Q: What does r²SCAN give for C15 NpFe2?
A: The maximum atomic magnetic moment μ_max is 3.91 μB, the μ_0M_s is 0.02 T and the abs((N_↑ − N_↓)/(N_↑ + N_↓)) at EF is 84 %.
Experimentally, it has an ordered moment of 1.35 μB (for Fe) and a saturation moment per atom of 0.867 μB (cubic Laves phase (MgCu2 type), magnetization).

Task: estimate the r²SCAN result for Li3Fe3Sb2O12 [P1].
Answer: atomic volume 10.3 Å^3/atom

Task: estimate the HSEsol result for rhombohedral perovskite CsGeCl3.
Answer: formation energy per atom -1.37 eV/atom

Task: estimate the r2SCAN+rVV10 with independent particles and HSE06's gap, at long wavelengths result for Cs2Pb2O3 [R-3m] (gap: HSE06, wavelength: 589, thickness: 500).
Answer: long-wavelength refractive index (IPA) 2.12 and IPA birefringence Δn(0) in the static limit 0.073

Task: estimate the HSE06 result for Cs2MgHgF6 [Fm-3m].
Answer: formation energy per atom -2.70 eV/atom

Task: estimate the r²SCAN result for Zn2TcO4 [Imm2].
Answer: maximum atomic magnetic moment μ_max 1.30 μB, μ_0M_s 0.00 T and energy gain of the FM state over the most stable alternative spin configuration -195 meV per magnetic atom

Task: estimate the r²SCAN result for Ti3InN [Pm-3m].
Answer: maximum atomic magnetic moment μ_max 0.38 μB, μ_0M_s 0.00 T, abs((N_↑ − N_↓)/(N_↑ + N_↓)) at EF 0.0 % and energy gain of the FM state over the most stable alternative spin configuration -8 meV per magnetic atom

Q: What does r²SCAN give for Ta4Ni3Zn [Fm-3m]?
A: The atomic volume is 16.5 Å^3/atom.

Q: What does r2SCAN+rVV10 give for ZnInSbTe [Pmn2_1]?
A: The mass per unit volume is 5.68 g cm⁻³, the formation energy ΔEcp relative to the most competing phases is 28 meV atom⁻¹ and the cohesive energy per atom is 2.75 eV/atom.

Task: estimate the r2SCAN+rVV10 result for K2PdI5 [P4/mcc].
Answer: formation energy per atom -0.91 eV/atom

Task: estimate the the RPA on formation and cohesion (on PBEsol's orbitals) result for ordered RhIn0.5Al0.5 [P4/mmm].
Answer: cohesive energy in the random-phase approximation 4.87 eV/atom

Q: What does HSE06 give for Ag2ZnSnS4 [I-42m]?
A: The calculated bandgap is 1.35 eV.